First-principles data

crystal  case  theory  remark  non-dissociative adsorption energy (negative if bound) [eV]
amorphous HfO$_2$ with 6.7 OH per 100 Å² of surface  HfCl4 adsorbed on a full inhibitor layer of isopropanol (bound by iPrOH + OH* → C3H7O* + H2O; 5.0 per nm²), cell footprint 1.19 nm²  ωB97M-V//r2SCAN+rVV10  not checked against measurements; one patch of a glass that a learned potential made  -0.52
dehydrated a-SiO$_2$ (1.4 free OH nm⁻², strained and exposed Si)  bis(cyclopentadienyl)ruthenium adsorbed, cell footprint 1.45 nm²  ωB97M-V//r2SCAN+rVV10  not checked against measurements; one patch of a glass that a learned potential made; the slab has a lower form  -0.85
bare TiN(100) slab  dicobalt hexacarbonyl tert-butylacetylene adsorbed on a full inhibitor layer of butanethiol (bound by BuSH → C4H9S* + ½ H2; 5.6 per nm²), cell footprint 1.78 nm²  r2SCAN+rVV10  not checked against measurements; its electronic state is in doubt; the reference layer relaxed to a lower form  -0.59
bare Ru(0001)  H2 adsorbed on a full inhibitor layer of CF3COOH (bound by CF3COOH → C2O2F3* + ½ H2; 6.3 per nm²), 1.57 nm² cell  optB88-vdW//r2SCAN+rVV10  r2SCAN+rVV10 missed its lab check on layers' densities and losses  -0.40
bare Cu(111)  dicarbonyl(cyclopentadienyl)cobalt adsorbed on a full inhibitor layer of butanethiol (bound by BuSH → C4H9S* + ½ H2; 6.1 per nm²), less one molecule per cell,, 1.48 nm² cell  rev-vdW-DF2//r2SCAN+rVV10  not checked against measurements  -0.41
W(110) (clean surface)  MoOF4 adsorbed on a full inhibitor layer of butanethiol (bound by BuSH → C4H9S* + ½ H2; 6.1 per nm²), less one molecule per cell,, cell footprint 1.48 nm²  optB88-vdW//r2SCAN+rVV10  not checked against measurements; it binds more strongly between the inhibitors; the adsorbed precursor is ionized, so this holds only at about one per cell; the reference layer relaxed to a lower form  -1.67
bare WC(0001), W-terminated  MoF6 adsorbed, cell footprint 0.88 nm²  optB88-vdW//r2SCAN+rVV10  not checked against measurements  -2.65
Mo(110) (clean surface)  Mo(CO)6 adsorbed on a full inhibitor layer of (dimethylamino)dimethyl(octyl)silane (bound by SiMe2(nOct)(NMe2) → SiC12H28N* + ½ H2; 2.6 per nm²), cell footprint 1.54 nm²  rev-vdW-DF2//r2SCAN+rVV10  not checked against measurements  -0.48